* Ti₅Si₃/Si(110) stack: r2SCAN with HSE06 band edges (remark: this method failed its lab check) n-type Schottky barrier 0.32 eV, p-type Schottky barrier 0.80 eV
* Sc₅Si₃/Si(001) stack, with Hf segregation: DFT-r2SCAN interfacial energy 0.63 J m-2
* BeAl₂O₄(100) (olivine structure) covered by TiAl(101): r2SCAN+rVV10 with HSE06 band edges n-type Schottky barrier 4.54 eV
* trigonal CaSb₂O₆(101̄2) on a 4H SiC(112̄0) substrate: r2SCAN+rVV10 work of separation 2.23 J m-2, d_min (film–substrate) 1.74 Å, dipole potential step across the interface -1.49 eV
* tetragonal TiAl(101)/trigonal BaMg₂Bi₂(0001): r2SCAN+rVV10 with HSE06 band edges (remark: this method failed a lab check: a barrier's change between two metals on one substrate) n-type Schottky barrier 0.31 eV
* a-Dy₂Zr₂O₇/MoS₂ monolayer interface: r2SCAN with hybrid band edges (remark: a learned potential made the glass; this method failed its lab check; 4f levels left out) conduction band offset (CBO, Dy₂Zr₂O₇ relative to MoS₂) 2.941 eV, valence band offset (VBO, hole barrier) 0.747 eV
* ZrNi₂Ga/SiGe(110) stack: r2SCAN with HSE06 band edges (remark: this method failed its lab check) n-type Schottky barrier 0.56 eV, p-type Schottky barrier 0.47 eV
* hexagonal WSe₂(0001) on a hexagonal MoS₂(0001) substrate: r2SCAN+rVV10 work of separation 0.41 J m-2, d_min (film–substrate) 3.62 Å, dipole potential step across the interface -0.18 eV
* orthorhombic AlGaN₂(100) [wurtzite (11-20)]/cubic HfO₂(110) interface: r2SCAN+rVV10 with HSE06 band edges valence-band edge of AlGaN₂ above that of HfO₂ 1.62 eV, conduction-band edge of AlGaN₂ above that of HfO₂ 0.57 eV
* P42/mnm TaO2(100) on P-3m1 SrMg2As2(0001): r2SCAN+rVV10 with HSE06 band edges (remark: this method failed a lab check: a barrier's change between two metals on one substrate) n-type Schottky barrier 1.14 eV, p-type Schottky barrier 0.72 eV
* cubic SrTl(100) on an orthorhombic LaYO₃(100) substrate: r2SCAN+rVV10 (remark: this method failed a lab check: work of separation) work of separation 0.86 J m-2
* a-HfO₂/crystalline Ta₃YN₄ interface, interfacial oxygen 7 nm⁻²: DFT-r2SCAN (remark: a learned potential made the glass; this method failed its lab check) effective work function of the metal on the dielectric 4.309 eV
* Mo-terminated MoC(0001) (tungsten carbide structure) covered by Cu(111): r2SCAN+rVV10 work of separation 3.91 J m-2, min(W_sep, 2γ_metal) 3.71 J m-2, equilibrium wetting angle θeq 0 deg, interfacial separation 2.24 Å
* SrSnO₃(001) (orthorhombic perovskite structure) covered by Cd(0001): r2SCAN+rVV10 with HSE06 band edges n-type Schottky barrier 0.29 eV
* orthorhombic Ag₃PS₄(100)/tetragonal HgCdTe₂(001) [zincblende (100)] interface: r2SCAN+rVV10 with HSE06 band edges valence-band edge of Ag₃PS₄ above that of HgCdTe₂ -0.53 eV, conduction-band edge of Ag₃PS₄ above that of HgCdTe₂ 1.34 eV
* ScSi(010)/Si(001) contact with Se dopant atoms on interfacial Si sites, 1.69×10¹⁴ per cm²: DFT-r2SCAN (remark: a lone dopant may differ; an idealized interface; this method failed its lab check) relative energy when substituting for Si in the bulk-like region of Si (main interface site = 0) 3.31 eV, energy change on moving the dopant from the main interface site to the Si lattice site in the seventh atomic layer on the Si side 3.32 eV, energy difference ΔE (substitutional site in the 3rd Si atomic plane minus main interfacial site) 3.04 eV, site energy w.r.t. the main interface site (substitutional, 1st Si atomic layer) 0.00 eV, energy for Si-site substitution in the ScSi interior with respect to the main interfacial site 1.20 eV